Calculated properties

r²SCAN run on Ti [P63/mmc], Al on Ti's site at the I2 stacking fault on (0001) (remark: this method probably overstates the magnetism) finished: magnetic moment of Al (on the site nearest the fault plane) = 0.00 μB